DFT results

Calculations on the strontium silver selenide SrAg2Se2 in P-3m1, trigonal with vdW-DF2 yield a bulk modulus K of 41 GPa.

With PBEsol, we obtain for Ti5MoCN5 in P3m1, trigonal a bulk modulus K of 305 GPa.

Experimentally, SiO2 (P42/mnm) has a bulk modulus of 314 GPa (stishovite, isothermal). With PBEsol, we obtain for stishovite (SiO2) in P42/mnm a bulk modulus K of 294 GPa.

Calculations on SrPdCd in P-6m2 with PBEsol yield a bulk modulus K of 48 GPa.

Calculations on intermetallic V3W5 in Im-3m, cubic with PET-OMAD-S (machine-learned potential) yield a bulk modulus K of 252 GPa.

With PET-MAD-S 1.6 (machine-learned potential), we obtain for the titanium platinum germanide TiPtGe in P-62m, hexagonal a bulk modulus K of 167 GPa.

With PET-MAD-S 1.6 (machine-learned potential), we obtain for TaNb3Pt in Cmmm a bulk modulus K of 154 GPa.

With PBEsol, we obtain for the potassium sodium barium bromide KNaBa2Br6 in R3, rhombohedral a bulk modulus K of 15 GPa.

Calculations on the cesium cadmium tin bromide Cs2CdSnBr6 in Fm-3m, cubic with PBEsol yield a bulk modulus K of 26 GPa.

With PBEsol, we obtain for SnSi5N8 in Pm, monoclinic a bulk modulus K of 183 GPa.

Calculations on the tantalum niobium molybdenum phosphide TaNbMoP3 in R3, rhombohedral with PET-MAD-S 1.6 (machine-learned potential) yield a bulk modulus K of 174 GPa.

With PBEsol, we obtain for intermetallic MgSrPdAg in R3m, rhombohedral a bulk modulus K of 44 GPa.

Calculations on the zirconium titanium antimonide Zr2TiSb in P4/mmm, tetragonal with PBEsol yield a bulk modulus K of 117 GPa.

Calculations on TiNiCuAl in P63mc with PET-OMat-S (machine-learned potential) yield a bulk modulus K of 138 GPa.

Calculations on the sodium lithium oxide Na2LiO3 in Cm, monoclinic with MACE-MPA-0 (machine-learned potential) yield a bulk modulus K of 45 GPa.

With PBEsol, we obtain for the tantalum arsenide TaAs in P-6m2, hexagonal a bulk modulus K of 189 GPa.

With PET-MAD-S 1.6 (machine-learned potential), we obtain for CuPtSn8 in C222 a bulk modulus K of 55 GPa.

With SevenNet-0 (machine-learned potential), we obtain for K2Cd2F4BrCl in I4mm a bulk modulus K of 24 GPa.

With PET-OMat-S (machine-learned potential), we obtain for Ni2CuSn in I4/mmm a bulk modulus K of 149 GPa.

Calculations on the copper cadmium iodide CuCdI3 in C2/m, monoclinic with SevenNet-0+D3(BJ) (machine-learned potential) yield a bulk modulus K of 23 GPa.

As measured, AgInTe2 (chalcopyrite, I-42d) has a bulk modulus of 29.6 GPa. Calculations on the silver indium telluride AgInTe2 in R3m, rhombohedral with PBEsol yield a bulk modulus K of 43 GPa.

Calculations on the cesium zinc chloride Cs2ZnCl5 in P4/mmm, tetragonal with SevenNet-l3i5 (machine-learned potential) yield a bulk modulus K of 10 GPa.

With MACE-MPA-0 (machine-learned potential), we obtain for intermetallic RuCd2 in P4/mmm, tetragonal a bulk modulus K of 75 GPa.

Calculations on Y2BiSbO8 in Cmmm, orthorhombic with PBEsol yield a bulk modulus K of 155 GPa.